r2SCAN gives the F_N–V_Ga center in gallium mononitride (Cs-symmetric defect, net charge -1) an average distance between the defect F and its 3 neighbouring Ga atoms in a supercell of 72 lattice sites sampled at a single k-point of 2.079 angstrom and a net spin magnetic moment of 0 Bohr magnetons.